Within PBEsol ΔSCF on r²SCAN+rVV10 geometries, a surface Hf atom (bonded to 6 O, and to Cl of the adsorbate; 1.4 Å below the adsorbate-free surface's top heavy atom) beside reacted HCl (split into Cl (on Hf) and H (on O)) on amorphous HfO2 bearing 6.7 OH groups per square nanometer (surface coverage 0.84 nm⁻²) (remark: its lab check passed, but had no case like this; one small patch, and a learned potential made the glass; its calibration, in a metal, may not carry over; other products may be lower; less sure for a transition metal in a compound) is found to have a core-level Hf 4f7/2 binding energy (from the vacuum level of the adsorbate-free surface, calibrated to one measured line) of 21.10 eV.